Calculated properties

Crystal; Case; Method; Remark; Lowest-energy removal cost among the sites examined, any ligands taken off the surface [eV]
rearranged form of bare β-Si3N4(0001), after replacing 1.3 N per nm² by 3 Br each; removal of one surface atom as SiBr4(g), 1.50 nm² cell; r2SCAN+rVV10; "not checked against measurements; a rebuilt layer, which a real surface needn't reach; an upper bound"; 9.87
pristine 4H-SiC(11-20) slab after HCl adsorption at 3.7 per nm²; removal of one surface atom as SiCl(g), surface area of 1.07 nm² per cell; rev-vdW-DF2//r2SCAN+rVV10; "not checked against measurements; an upper bound"; 8.62
Ge(100)-(2×1), with one H on each dimer atom, after replacing 1.6 H per nm² by Br; removal of one surface atom as GeBr2(g), 1.28 nm² cell; r2SCAN+rVV10; "not checked against measurements; an upper bound"; 4.76
initially clean W(110) after adsorption of 14.2 N atoms per nm²; removal of one surface atom as W(g), surface area of 0.85 nm² per cell; RPBE//r2SCAN+rVV10; "not checked against measurements; a rebuilt layer, which a real surface needn't reach; an upper bound"; 8.16
initially bare α-Al2O3(1-102), after adsorbing 8.2 HF per nm²; removal of one surface atom as AlF3(g), 1.22 nm² cell; RPBE//r2SCAN+rVV10; "not checked against measurements; an upper bound"; 3.12
GaN(10-10), with one F on each top Ga and one H on each top N, after adsorbing 4.1 HF per nm²; removal of one surface atom as GaF3(g), 0.99 nm² cell; rev-vdW-DF2//r2SCAN+rVV10; "not checked against measurements; a rebuilt layer, which a real surface needn't reach; an upper bound"; 2.17
fluorinated wurtzite-type ZnO(10-10) (restructured, F-bearing) after a surface HF uptake of 4.5 molecules/nm²; removal of one surface atom as H2O(g), surface area of 1.34 nm² per cell; RPBE//r2SCAN+rVV10; "not checked against measurements; a rebuilt layer, which a real surface needn't reach; an upper bound"; 1.14
initially bare CoSi2(111), ending in a Si-Co-Si trilayer, after adsorbing 0.9 O per nm²; removal of one surface atom as Co(g), 1.10 nm² cell; rev-vdW-DF2//r2SCAN+rVV10; "not checked against measurements; an upper bound"; 5.74